First-principles data

We ran RPBE//r2SCAN+rVV10 on the reaction O-HfCl3* + H2O → O-HfCl2(OH)* + HCl (co-reactant's ligand exchange; following O-H* + HfCl4 → O-HfCl3* + HCl; the grafted Hf is bonded to one O and one OH of the surface) on α-cristobalite SiO2(101) with 4.9 single silanols per nm² (1.63 nm² cell) (remark: r2SCAN+rVV10 missed its lab check on barriers) and found that its forward reaction barrier from the adsorbed state is 0.87 eV, its ΔE‡ measured from the infinitely separated reactants is 0.36 eV, its ΔE‡_rev (adsorbed products) is -0.01 eV and its energetic span of the reaction path, desorption included (largest rise from any state to a later one) is 0.88 eV.

When the reaction Ru(chd)(CO)3 → Ru(chd)(CO)2* + CO (Ru(chd)(CO)3 = tricarbonyl(1,3-cyclohexadiene)ruthenium) on Si(100)-(2×1) with H-Si-Si-H surface dimers (one H per dimer atom) (1.18 nm² periodic slab model) is calculated with HSE06-D3(BJ)//r2SCAN+rVV10 (remark: r2SCAN+rVV10 missed its lab check on barriers), the transition-state energy relative to the adsorbed state is 1.52 eV and the transition-state level, with the zero of energy at the separated reactants is 0.92 eV.